Relaxed structures from a DFT study of Mg on Ga's site near the interface of amorphous HfO2 on amorphous InGa3Zn2O8

They can include metastable forms and reference structures, such as a clean host or a free molecule. Learned potentials proposed many of the starting structures, and made any amorphous part.

A periodic cell (Ga29Hf40In10MgO160Zn20, charge +1), relaxed in r2SCAN:
260
Lattice="11 0 0 0 11 0 0 0 25.96" pbc="T T T"
Ga 0.868 4.796 0.128
Mg 1.738 9.316 0.271
O 4.39 0.026 0.585
O 0.565 1.188 0.599
O 4.474 5.69 0.701
Zn 4.72 1.932 0.826
O 3.466 8.4 0.83
O 10.228 5.865 0.939
In 9.771 2.382 1.134
O 0.154 8.368 1.108
O 7.52 10.004 1.277
O 1.765 5.603 1.583
Zn 7.209 0.875 1.68
O 7.118 5.77 1.668
Zn 6.922 7.875 1.763
In 9.55 9.721 1.793
Ga 4.526 9.75 1.921
Zn 5.631 4.549 2.04
O 1.894 10.438 2.032
O 3.205 2.173 2.125
Ga 1.5 1.379 2.233
O 6.039 2.501 2.327
Ga 0.434 6.814 2.253
O 0.606 3.101 2.427
In 3.445 6.797 2.371
O 8.775 7.752 2.397
O 9.294 0.769 2.493
O 8.837 3.674 2.527
Ga 8.813 5.571 2.523
Zn 2.566 3.968 2.641
O 5.15 8.111 2.888
O 3.02 10.227 3.009
O 5.612 10.952 3.075
O 1.686 7.803 3.182
O 4.205 4.947 3.362
Zn 4.527 1.587 3.529
O 10.514 5.832 3.542
Zn 7.584 2.843 3.693
Ga 1.266 9.507 3.799
Ga 0.142 4.123 3.928
O 10.334 9.563 3.886
O 1.107 0.719 4.043
O 8.11 5.95 4.295
In 10.041 0.792 4.51
In 8.987 7.857 4.509
Ga 6.683 10.594 4.506
O 1.876 4.348 4.559
Ga 5.402 7.824 4.737
O 7.062 8.836 4.741
O 7.974 0.942 4.925
O 3.478 6.934 4.895
O 10.195 2.981 5.021
O 6.536 3.503 5.112
O 3.717 1.969 5.185
Ga 3.462 5.079 5.164
Ga 7.164 5.125 5.587
O 1.65 9.333 5.611
O 5.863 6.391 5.755
In 1.951 1.197 5.948
O 5.856 0.227 6.019
Ga 2.768 8.015 6.183
Zn 5.001 2.883 6.261
O 9.757 7.857 6.427
O 4.569 8.693 6.37
O 10.777 0.274 6.515
Zn 0.014 9.283 6.725
Ga 7.438 1.09 6.782
Ga 10.451 3.366 6.805
O 4.027 4.525 6.848
Ga 4.745 10.366 7.17
O 1.064 2.579 7.264
O 10.548 5.112 7.304
O 7.945 5.16 7.276
O 3.033 0.023 7.39
Zn 5.677 7.228 7.442
O 6.306 2.314 7.594
O 9.085 2.286 7.558
Ga 9.12 6.593 7.627
O 2.002 7.444 7.736
O 8.306 10.728 7.776
Ga 9.923 0.599 8.197
O 7.43 7.637 8.221
Zn 0.921 5.863 8.311
In 7.699 3.59 8.691
O 0.381 9.824 8.658
O 5.787 10.397 8.659
Ga 4.188 4.672 8.796
O 4.54 6.662 8.892
Ga 7.456 9.402 8.874
Ga 2.191 10.344 8.899
Zn 1.764 2.643 8.989
O 3.76 2.865 9.133
Zn 5.458 1.553 9.21
O 10.207 6.895 9.206
Ga 2.849 7.395 9.469
O 6.003 4.62 9.573
O 2.374 5.469 9.607
O 3.464 9.185 9.555
O 1.934 0.778 9.963
O 9.906 0.992 10.027
Ga 10.72 8.695 10.033
O 7.179 2.042 10.096
O 8.947 9.321 10.14
In 6.319 6.624 10.216
O 8.868 4.157 10.444
O 6.427 8.81 10.492
O 1.34 7.847 10.608
O 1.134 3.146 10.734
Ga 9.559 5.87 10.683
Ga 4.874 9.892 10.671
O 4.82 0.716 10.795
Ga 8.313 0.92 11.018
Zn 0.482 0.451 11.145
In 3.285 2.001 11.211
O 8.151 6.853 11.192
Ga 1.843 4.799 11.424
Zn 7.222 3.463 11.559
O 3.548 4.028 11.677
O 10.979 5.327 11.689
Ga 7.952 8.794 11.705
O 5.055 6.693 11.873
O 0.084 9.61 11.862
In 10.268 3.151 12.022
O 7.69 10.671 12.212
O 4.51 9.376 12.383
O 8.346 2.098 12.503
Ga 4.723 5.069 12.537
Ga 1.136 8.047 12.507
O 10.961 1.294 12.814
O 2.111 6.329 12.828
O 2.784 0.935 12.926
O 6.248 4.155 12.968
Zn 5.681 8.067 13.196
O 1.283 3.722 13.313
O 10.583 7.411 13.406
O 7.587 8.232 13.397
Zn 10.362 10.414 13.471
Zn 3.452 10.225 13.634
O 9.709 4.202 13.817
Hf 0.249 5.527 13.877
Hf 7.402 0.81 14.086
Hf 1.538 1.939 14.105
O 2.1 8.627 14.07
O 4.303 5.246 14.383
Zn 8.912 7.434 14.55
O 5.711 2.037 14.691
Hf 3.177 6.929 14.717
O 8.916 10.682 14.735
Hf 5.765 4.031 15.035
O 4.912 7.955 14.975
O 0.536 10.83 15.053
O 8.442 2.143 15.337
O 6.113 10.624 15.261
O 1.662 5.67 15.373
O 3 2.436 15.496
O 3.297 10.577 15.533
O 7.354 5.072 15.595
O 10.078 5.959 15.621
O 0.353 2.242 15.747
Hf 9.155 4.078 15.823
Hf 9.927 0.863 16.104
Hf 4.59 1 16.101
O 7.946 7.877 16.178
Hf 1.56 9.48 16.157
Hf 6.165 8.875 16.421
O 2.687 7.683 16.608
O 10.987 8.127 16.713
O 5.405 3.964 17.013
Hf 1.82 3.008 17.149
O 10.968 4.146 17.078
Hf 0.692 6.228 17.087
O 10.126 10.405 17.504
O 5.944 1.23 17.591
O 5.476 7.207 17.551
O 8.451 4.299 17.733
Hf 9.136 8.513 17.748
Hf 6.865 5.656 17.789
O 3.486 1.887 17.883
O 9.514 1.867 17.874
O 4.941 9.735 17.919
O 7.498 9.731 17.884
O 2.14 10.107 17.907
O 2.193 4.837 18.023
Hf 3.686 8.1 18.429
O 1.037 1.792 18.565
O 8.242 6.87 18.698
Hf 5.272 2.869 18.776
Hf 10.064 3.676 18.912
O 10.764 5.79 18.926
O 1.654 7.527 18.999
Hf 10.069 0.457 19.247
Hf 6.405 10.962 19.188
Hf 2.668 0.519 19.318
O 6.081 4.787 19.402
O 10.125 8.457 19.566
O 3.843 6.483 19.667
O 6.917 2.117 19.773
Hf 1.792 5.633 19.927
O 4.629 0.963 19.972
O 3.253 9.437 20.098
O 8.367 10.817 20.124
O 0.745 10.802 20.211
O 0.737 3.919 20.344
O 8.872 4.56 20.288
O 4.153 3.479 20.39
O 9.855 2.118 20.457
Hf 9.465 6.522 20.464
Hf 0.962 8.785 20.508
O 6.123 9.742 20.883
O 2.363 1.594 21.151
Hf 4.764 5.349 21.155
Hf 7.629 3.258 21.259
O 0.4 6.806 21.305
O 8.04 7.676 21.338
Hf 0.57 2.304 21.544
O 2.667 5.649 21.756
Hf 8.046 9.626 21.779
O 6.666 4.928 21.95
Hf 4.362 9.059 21.851
Hf 4.231 2.055 21.952
O 5.265 7.19 22.031
O 10.27 9.349 22.02
O 2.252 8.473 22.156
O 6.242 2.186 22.486
O 4.264 10.99 22.477
O 9.15 5.729 22.552
O 4.276 4.019 22.846
O 8.746 2.773 22.896
Hf 7.225 6.67 22.966
Hf 1.63 6.799 23.075
O 0.59 3.448 23.155
O 0.282 0.975 23.251
O 7.031 8.744 23.42
O 8.607 10.764 23.442
Hf 10.602 10.163 23.741
Hf 9.765 4.299 23.808
O 3.277 1.846 23.981
O 4.156 8.954 24.021
O 0.595 8.358 24.329
Hf 7.173 2.23 24.368
O 5.785 5.934 24.447
O 3.067 6.281 24.399
O 0.267 5.826 24.512
Hf 3.96 10.936 24.488
O 6.111 0.371 24.631
Hf 4.1 4.42 24.745
Hf 1.335 1.938 24.751
O 8.403 6.829 24.783
O 1.942 10.772 24.893
O 8.096 4.005 24.961
Hf 7.411 9.906 25.079
Hf 4.582 7.427 25.289
O 5.508 3.064 25.415
O 9.473 9.436 25.439
O 10.723 3.392 25.528
O 2.325 3.713 25.526
Hf 10.165 7.383 25.46
Zn 7.225 5.504 25.75
O 8.194 1.392 25.941
O 6.215 8.363 25.957

A periodic cell (Ga29Hf40In10MgO160Zn20, charge +1), relaxed in HSE06:
260
Lattice="11 0 0 0 11 0 0 0 25.96" pbc="T T T"
O 8.155 1.481 0.017
Ga 0.916 4.787 0.027
O 0.093 1.019 0.199
O 4.421 0.006 0.608
Mg 1.785 9.572 0.593
O 4.486 5.713 0.702
Zn 4.756 1.903 0.837
O 3.447 8.416 0.841
O 10.214 5.884 0.893
In 9.72 2.442 1.15
O 0.227 8.348 1.087
O 0.585 0.163 1.228
O 7.554 10.017 1.302
O 1.76 5.508 1.53
Zn 7.241 0.879 1.688
O 7.128 5.8 1.693
Zn 6.917 7.994 1.808
In 9.623 9.79 1.771
Ga 4.281 9.825 2.047
O 3.226 2.123 2.141
Zn 5.662 4.57 2.071
Ga 0.449 6.754 2.188
O 6.092 2.484 2.35
In 3.455 6.743 2.327
O 0.605 2.835 2.379
O 8.798 7.801 2.416
Ga 1.668 1.172 2.512
Ga 8.83 5.636 2.529
O 9.194 0.848 2.567
O 8.911 3.731 2.581
Zn 2.52 3.908 2.569
O 2.485 10.273 2.594
O 5.035 8.149 2.932
O 1.722 7.67 3.168
O 5.395 10.933 3.185
O 4.163 4.894 3.332
O 10.56 5.749 3.469
Zn 4.625 1.743 3.569
Zn 7.706 2.789 3.746
Ga 0.07 3.995 3.803
Ga 1.331 9.366 3.804
O 10.417 9.583 3.835
O 1.134 0.733 4.234
O 8.186 5.997 4.319
In 10.04 0.747 4.548
O 1.816 4.211 4.479
In 8.963 7.93 4.51
Ga 6.594 10.592 4.512
Ga 5.356 7.804 4.746
O 7.02 8.844 4.691
O 7.936 0.89 4.957
O 10.149 2.941 5.01
O 3.458 6.836 4.951
O 6.588 3.537 5.083
Ga 3.366 4.985 5.123
O 3.767 2.093 5.203
Ga 7.213 5.154 5.571
O 1.65 9.212 5.603
O 5.906 6.403 5.745
In 2.036 1.327 6.002
O 5.811 0.2 6.054
Ga 2.761 7.92 6.22
Zn 5.072 2.982 6.281
O 9.73 7.884 6.418
O 4.541 8.656 6.375
O 10.705 0.244 6.554
Zn 0.033 9.285 6.741
Ga 7.386 1.047 6.793
Ga 10.426 3.378 6.78
O 3.981 4.541 6.838
Ga 4.709 10.319 7.191
O 1.036 2.599 7.281
O 10.548 5.118 7.282
O 7.956 5.159 7.277
O 3.006 0.013 7.375
Zn 5.676 7.189 7.446
O 6.316 2.312 7.602
O 9.079 2.311 7.572
Ga 9.122 6.598 7.614
O 1.982 7.413 7.773
O 8.251 10.74 7.824
Ga 9.864 0.624 8.194
O 7.42 7.628 8.222
Zn 0.897 5.851 8.338
In 7.695 3.595 8.696
O 0.398 9.784 8.676
O 5.753 10.361 8.672
Ga 4.161 4.679 8.792
O 4.521 6.662 8.902
Ga 7.438 9.377 8.888
Ga 2.174 10.345 8.899
Zn 1.743 2.647 9.011
O 3.741 2.873 9.136
Zn 5.446 1.576 9.222
O 10.19 6.875 9.21
O 5.989 4.633 9.53
Ga 2.832 7.388 9.486
O 2.366 5.451 9.623
O 3.437 9.183 9.555
O 1.922 0.782 9.96
O 9.878 0.968 10.022
Ga 10.718 8.678 10.037
O 7.164 2.059 10.11
O 8.942 9.289 10.143
In 6.3 6.611 10.223
O 8.858 4.151 10.451
O 6.418 8.795 10.496
O 1.328 7.819 10.624
Ga 4.864 9.888 10.65
O 1.102 3.144 10.748
Ga 9.542 5.859 10.689
O 4.797 0.71 10.781
Ga 8.296 0.931 11.02
Zn 0.459 0.444 11.132
In 3.275 1.988 11.212
O 8.129 6.836 11.184
Ga 1.828 4.785 11.431
Zn 7.245 3.472 11.582
O 3.524 4.002 11.695
O 10.965 5.322 11.695
Ga 7.943 8.79 11.697
O 5.047 6.661 11.875
O 0.083 9.598 11.857
In 10.274 3.147 12.047
O 7.683 10.675 12.205
O 4.502 9.367 12.359
O 8.357 2.094 12.507
Ga 4.701 5.046 12.543
Ga 1.123 8.032 12.511
O 10.97 1.29 12.81
O 2.1 6.312 12.835
O 2.783 0.936 12.921
O 6.222 4.133 12.972
Zn 5.67 8.06 13.178
O 1.264 3.71 13.324
O 10.578 7.4 13.407
O 7.579 8.23 13.38
Zn 10.373 10.418 13.467
Zn 3.446 10.217 13.612
O 9.7 4.203 13.817
Hf 0.247 5.52 13.877
Hf 7.406 0.803 14.088
Hf 1.542 1.925 14.11
O 2.095 8.614 14.062
O 4.297 5.237 14.386
Zn 8.899 7.43 14.536
O 5.719 2.03 14.706
Hf 3.172 6.92 14.714
O 8.92 10.685 14.729
Hf 5.757 4.022 15.04
O 4.908 7.942 14.962
O 0.537 10.828 15.052
O 8.454 2.136 15.336
O 6.113 10.62 15.251
O 1.658 5.671 15.372
O 3.005 2.427 15.494
O 3.291 10.576 15.513
O 7.348 5.059 15.591
O 10.08 5.947 15.619
O 0.368 2.231 15.754
Hf 9.149 4.077 15.82
Hf 9.932 0.86 16.101
Hf 4.593 0.983 16.102
Hf 1.566 9.47 16.143
O 7.944 7.868 16.172
Hf 6.163 8.865 16.409
O 2.688 7.682 16.598
O 10.986 8.122 16.706
O 5.411 3.98 17.018
Hf 1.825 3.006 17.146
O 10.966 4.139 17.072
Hf 0.683 6.218 17.079
O 5.48 7.213 17.55
O 10.107 10.401 17.498
O 5.954 1.236 17.584
O 8.453 4.3 17.726
Hf 9.132 8.506 17.737
Hf 6.863 5.653 17.786
O 3.497 1.885 17.87
O 9.525 1.861 17.871
O 4.934 9.744 17.883
O 7.488 9.715 17.868
O 2.143 10.096 17.889
O 2.181 4.842 18.014
Hf 3.682 8.104 18.42
O 1.052 1.796 18.563
O 8.246 6.867 18.694
Hf 5.284 2.869 18.772
Hf 10.065 3.674 18.904
O 10.767 5.787 18.923
O 1.656 7.533 18.992
Hf 10.058 0.447 19.24
Hf 6.401 10.955 19.167
Hf 2.682 0.511 19.295
O 6.085 4.791 19.4
O 10.126 8.453 19.549
O 3.835 6.483 19.657
O 6.917 2.129 19.782
O 4.644 0.959 19.949
Hf 1.791 5.642 19.917
O 3.266 9.441 20.074
O 8.349 10.819 20.102
O 0.752 10.808 20.183
O 0.74 3.921 20.331
O 8.879 4.553 20.281
O 9.868 2.107 20.443
O 4.172 3.479 20.383
Hf 9.464 6.52 20.453
Hf 0.955 8.792 20.489
O 6.122 9.727 20.849
O 2.398 1.588 21.103
Hf 4.762 5.353 21.145
Hf 7.624 3.274 21.263
O 0.402 6.826 21.292
O 8.051 7.675 21.343
Hf 0.601 2.278 21.482
O 2.661 5.652 21.745
Hf 4.37 9.061 21.836
Hf 8.034 9.628 21.764
Hf 4.255 2.044 21.929
O 6.663 4.938 21.945
O 5.268 7.192 22.018
O 10.213 9.414 21.966
O 2.267 8.486 22.125
O 6.251 2.196 22.494
O 9.15 5.705 22.539
O 4.301 10.981 22.466
O 4.293 4.03 22.833
O 8.736 2.778 22.908
Hf 7.223 6.676 22.96
O 0.584 3.378 23.135
Hf 1.638 6.828 23.056
O 0.395 0.893 23.151
O 7.024 8.753 23.405
O 8.582 10.766 23.452
Hf 10.545 10.18 23.714
Hf 9.764 4.296 23.804
O 3.295 1.827 23.885
O 4.17 8.972 24.014
O 0.48 8.351 24.163
Hf 7.163 2.263 24.383
O 3.072 6.308 24.4
O 0.292 5.818 24.48
O 5.783 5.962 24.454
Hf 4.009 10.946 24.489
Hf 1.373 1.94 24.63
O 6.132 0.382 24.656
Hf 4.137 4.465 24.718
O 8.427 6.855 24.751
O 8.101 4.047 24.958
O 2.046 10.882 25.039
Hf 7.405 9.88 25.085
Hf 4.569 7.471 25.311
O 5.491 3.072 25.424
Hf 10.19 7.417 25.436
O 10.762 3.373 25.527
O 2.365 3.683 25.461
O 9.46 9.435 25.456
Zn 7.256 5.58 25.761
O 6.245 8.343 25.953

A periodic cell (Ga29Hf40In10MgO160Zn20, charge +1), relaxed in HSE06:
260
Lattice="11 0 0 0 11 0 0 0 25.96" pbc="T T T"
O 8.284 1.464 -0.001
O 6.254 8.281 0.01
Ga 0.927 4.761 0.071
Mg 1.644 9.471 0.391
O 0.012 10.804 0.384
O 4.498 0.025 0.603
O 0.573 1.084 0.721
O 4.477 5.713 0.711
O 3.407 8.424 0.804
Zn 4.775 1.921 0.852
O 10.199 5.804 0.918
O 0.148 8.272 1.118
In 9.775 2.465 1.192
O 7.495 10.056 1.321
Zn 7.302 0.935 1.633
O 1.758 5.537 1.556
O 7.112 5.758 1.691
In 9.556 9.766 1.739
Zn 6.85 7.97 1.847
Ga 4.15 9.85 1.982
O 3.236 2.165 2.137
Zn 5.635 4.588 2.099
Ga 0.443 6.757 2.227
In 3.436 6.756 2.325
O 2.249 10.338 2.324
Ga 1.641 1.24 2.401
O 6.102 2.398 2.385
O 0.627 2.964 2.427
O 8.73 7.789 2.403
O 9.269 0.853 2.537
Ga 8.809 5.621 2.535
O 8.883 3.72 2.605
Zn 2.52 3.938 2.627
O 5.005 8.128 2.905
O 1.724 7.731 3.163
O 5.127 10.842 3.305
O 4.163 4.906 3.36
O 10.53 5.796 3.511
Zn 4.561 1.718 3.591
Ga 1.264 9.442 3.724
Zn 7.659 2.795 3.761
O 10.354 9.586 3.813
Ga 0.077 4.059 3.871
O 1.115 0.729 4.137
O 8.148 5.998 4.319
In 10.014 0.763 4.524
O 1.812 4.292 4.535
In 8.922 7.936 4.496
Ga 6.506 10.602 4.478
Ga 5.321 7.819 4.728
O 6.98 8.864 4.66
O 7.892 0.897 4.903
O 3.446 6.872 4.944
O 10.159 2.95 5.024
O 6.541 3.55 5.094
O 3.702 2.099 5.223
Ga 3.38 5.028 5.158
O 1.634 9.283 5.534
Ga 7.174 5.164 5.578
O 5.882 6.429 5.745
O 5.796 0.229 6.05
In 1.968 1.284 5.975
Ga 2.731 7.986 6.178
Zn 5.03 2.963 6.294
O 9.712 7.897 6.402
O 4.52 8.688 6.365
O 10.712 0.264 6.516
Zn 0.022 9.294 6.705
Ga 7.379 1.058 6.767
Ga 10.42 3.382 6.796
O 3.994 4.562 6.856
Ga 4.692 10.347 7.184
O 1.019 2.582 7.287
O 10.537 5.129 7.277
O 7.942 5.171 7.274
O 2.981 0.017 7.368
Zn 5.648 7.225 7.439
O 6.311 2.319 7.598
O 9.065 2.31 7.562
Ga 9.105 6.614 7.603
O 1.967 7.461 7.74
O 8.255 10.745 7.789
Ga 9.866 0.626 8.18
O 7.404 7.647 8.213
Zn 0.889 5.884 8.31
In 7.682 3.605 8.692
O 0.375 9.814 8.653
O 5.748 10.383 8.659
Ga 4.161 4.696 8.799
O 4.512 6.686 8.904
Ga 7.428 9.398 8.873
Ga 2.16 10.362 8.899
Zn 1.747 2.655 9.005
O 3.74 2.887 9.139
Zn 5.449 1.576 9.218
O 10.18 6.896 9.195
O 5.984 4.653 9.534
Ga 2.82 7.413 9.462
O 2.352 5.478 9.602
O 3.428 9.204 9.555
O 1.918 0.795 9.967
O 9.876 0.981 10.011
Ga 10.705 8.699 10.022
O 7.16 2.072 10.111
O 8.931 9.314 10.131
In 6.298 6.634 10.215
O 8.854 4.167 10.442
O 6.411 8.819 10.49
O 1.317 7.843 10.607
O 1.104 3.164 10.744
Ga 9.539 5.875 10.677
Ga 4.853 9.9 10.658
O 4.791 0.722 10.779
Ga 8.297 0.946 11.017
Zn 0.45 0.46 11.132
In 3.276 2.01 11.21
O 8.131 6.859 11.171
Ga 1.825 4.814 11.415
Zn 7.25 3.486 11.584
O 3.521 4.032 11.678
O 10.961 5.342 11.689
Ga 7.938 8.81 11.689
O 5.062 6.679 11.879
O 0.075 9.613 11.851
In 10.281 3.161 12.046
O 7.683 10.693 12.205
O 4.497 9.381 12.368
O 8.371 2.108 12.502
Ga 4.703 5.063 12.538
Ga 1.123 8.05 12.503
O 10.985 1.304 12.819
O 2.096 6.335 12.823
O 2.803 0.963 12.931
O 6.213 4.134 12.971
Zn 5.673 8.078 13.186
O 1.27 3.732 13.327
O 10.58 7.421 13.412
O 7.582 8.247 13.373
Zn 10.383 10.427 13.473
Zn 3.444 10.233 13.624
O 9.705 4.217 13.812
Hf 0.247 5.54 13.874
Hf 7.415 0.809 14.093
Hf 1.557 1.954 14.11
O 2.098 8.628 14.062
O 4.293 5.253 14.38
Zn 8.906 7.465 14.537
O 5.733 2.036 14.709
Hf 3.176 6.94 14.714
O 8.924 10.688 14.735
Hf 5.743 4.029 15.039
O 4.913 7.956 14.971
O 0.53 10.807 15.065
O 8.476 2.14 15.337
O 6.121 10.626 15.264
O 1.661 5.691 15.367
O 3.026 2.451 15.498
O 3.293 10.588 15.529
O 7.337 5.064 15.591
O 10.084 5.956 15.62
O 0.402 2.204 15.771
Hf 9.142 4.091 15.812
Hf 9.941 0.856 16.111
Hf 4.602 0.993 16.107
O 7.957 7.888 16.177
Hf 1.571 9.473 16.163
Hf 6.169 8.868 16.427
O 2.697 7.688 16.609
O 10.995 8.118 16.73
O 5.41 3.962 17.017
O 10.969 4.132 17.062
Hf 0.685 6.21 17.081
Hf 1.836 2.998 17.156
O 10.115 10.398 17.515
O 5.955 1.221 17.598
O 5.489 7.205 17.552
O 8.46 4.295 17.717
Hf 6.87 5.647 17.79
Hf 9.141 8.505 17.757
O 3.497 1.873 17.879
O 9.531 1.853 17.884
O 4.945 9.727 17.916
O 7.497 9.714 17.892
O 2.146 10.101 17.911
O 2.18 4.835 18.02
Hf 3.684 8.097 18.436
O 1.054 1.794 18.582
O 8.257 6.86 18.696
Hf 5.289 2.861 18.775
Hf 10.079 3.661 18.903
O 10.782 5.774 18.932
O 1.661 7.532 19.021
Hf 6.408 10.945 19.19
Hf 10.064 0.443 19.258
Hf 2.674 0.512 19.32
O 6.08 4.785 19.393
O 10.129 8.454 19.581
O 3.838 6.469 19.656
O 6.921 2.114 19.789
Hf 1.794 5.63 19.93
O 4.641 0.956 19.963
O 3.265 9.433 20.101
O 8.364 10.805 20.134
O 8.87 4.541 20.249
O 0.745 10.802 20.219
O 4.161 3.475 20.373
O 0.737 3.906 20.359
O 9.861 2.105 20.462
Hf 9.477 6.498 20.458
Hf 0.959 8.784 20.526
O 6.137 9.718 20.876
O 2.386 1.584 21.146
Hf 4.777 5.346 21.139
Hf 7.663 3.246 21.265
O 0.41 6.819 21.314
O 8.07 7.651 21.358
Hf 0.588 2.273 21.534
O 2.669 5.655 21.756
Hf 8.058 9.604 21.791
Hf 4.272 2.05 21.922
O 6.683 4.916 21.93
Hf 4.382 9.055 21.852
O 5.274 7.176 22.02
O 10.232 9.377 22.057
O 2.273 8.48 22.166
O 6.277 2.195 22.497
O 9.183 5.645 22.5
O 4.309 10.986 22.465
O 4.316 4.034 22.814
O 8.78 2.758 22.911
Hf 7.238 6.63 22.955
Hf 1.654 6.815 23.074
O 0.622 3.384 23.164
O 0.351 0.897 23.28
O 7.038 8.702 23.418
O 8.556 10.765 23.482
Hf 9.782 4.292 23.826
Hf 10.503 10.16 23.82
O 3.35 1.879 23.897
O 4.221 8.98 24.029
O 0.562 8.38 24.329
Hf 7.231 2.218 24.37
O 3.09 6.284 24.396
O 0.311 5.79 24.499
O 5.782 5.925 24.454
Hf 4.068 10.964 24.486
O 6.163 0.397 24.657
Hf 1.451 1.931 24.678
Hf 4.168 4.426 24.708
O 8.456 6.681 24.711
O 8.133 3.99 24.978
O 2.144 10.942 25.042
Hf 7.354 9.825 25.098
Hf 4.567 7.441 25.311
O 5.542 3.066 25.434
O 9.312 9.231 25.395
O 2.395 3.688 25.504
Hf 10.173 7.333 25.459
O 10.816 3.304 25.552
Zn 7.237 5.503 25.766
